DFT results

* Ca2Au3Zn6 in P31m, trigonal, neutral Ca monovacancy, cell size N_atoms = 33: DFT-PBEsol density of states within about 0.4 eV of the Fermi energy 0.409 states/eV per atom
* PtPd14Cu in Amm2, orthorhombic, neutral antisite Pt on the Pd sublattice (site 3 of 7), cell size N_atoms = 48: DFT (r2SCAN) density of states within about 0.4 eV of the Fermi energy 1.578 states/eV per atom
* Ca4Ag3Ge in R-3m, Si substituting for Ge, 1 in 4: DFT (LDA) density of states within about 0.4 eV of the Fermi energy 0.428 states/eV per atom
* MnGa in R-3m: BEEF-vdW density of states within about 0.4 eV of the Fermi energy 0.720 states/eV per atom, electron spin polarization in an energy window around E_F -7.44 %, max. atomic spin moment m_s 2.821 Bohr magnetons
* Pd15AuIn4 in P4/mmm, tetragonal, neutral Pd monovacancy (site 5 of 6), cell size N_atoms = 40: r²SCAN-L density of states within about 0.4 eV of the Fermi energy 0.779 states/eV per atom
* SrMg6Au4 in P-6m2, neutral Mg vacancy (11-fold site), 33-atom cell: PBEsol+D3(BJ) density of states within about 0.4 eV of the Fermi energy 0.421 states/eV per atom
* TiNbWAl5 in P4/mmm, tetragonal: r²SCAN+SOC density of states within about 0.4 eV of the Fermi energy 0.502 states/eV per atom
* Hf3Cu4SiGe in P-6, hexagonal: DFT (LDA) density of states within about 0.4 eV of the Fermi energy 0.343 states/eV per atom
* HfNb7C6Si2 in P3m1, trigonal: DFT-PBEsol density of states within about 0.4 eV of the Fermi energy 0.397 states/eV per atom
* ordered Ta0.75Nb0.25Co3 in P-6m2, hexagonal, neutral antisite Ta on the Co sublattice (next to 8 Co, 1 Nb and 3 Ta), cell size N_atoms = 48: OFR2 density of states within about 0.4 eV of the Fermi energy 0.942 states/eV per atom
* B8 AlAs, Na substitutional on Al, 6.25% Na doping: DFT-PBEsol density of states within about 0.4 eV of the Fermi energy 0.332 states/eV per atom
* Ca2Zn3Ga4Sn in C222, orthorhombic, In substitutional on Zn (8-fold site), 1 of 9 replaced: DFT-PBEsol density of states within about 0.4 eV of the Fermi energy 0.261 states/eV per atom
* AgCu3Zn4 in P4/mmm, tetragonal, Au substitutional on Cu (site 3 of 3), 1 of 12 replaced: DFT (LDA) density of states within about 0.4 eV of the Fermi energy 0.254 states/eV per atom
* ordered Mg3In0.75Ga0.25 in P4/mmm, tetragonal, neutral antisite In on the Mg sublattice (site 5 of 5), cell size N_atoms = 32: hybrid DFT (HSE06) density of states within about 0.4 eV of the Fermi energy 0.349 states/eV per atom
* MoV3Se8 in Pm, monoclinic: hybrid DFT (HSE06) density of states within about 0.4 eV of the Fermi energy 0.106 states/eV per atom, electron spin polarization in an energy window around E_F -4.97 %, max. atomic spin moment m_s 1.282 Bohr magnetons
* BaRh3Ge2 in P6/mmm, hexagonal, Sr substitutional on Ba, 1 of 6 replaced: TPSS density of states within about 0.4 eV of the Fermi energy 0.360 states/eV per atom